Computed values

CNiSc [P4<sub>2</sub>/mmc] | r2SCAN | formation energy -0.46 eV per atom
BrCuO<sub>2</sub>Sr<sub>2</sub> [R-3m] | r2SCANh | formation energy -2.30 eV per atom
MoN [P6<sub>3</sub>/mmc] | r2SCAN | formation energy -0.46 eV per atom; vs expt.: MoN (phase not stated): formation enthalpy = -0.369 eV/atom
CaMgO<sub>8</sub>Sc<sub>4</sub> [F-43m] | PBE | formation energy -3.32 eV per atom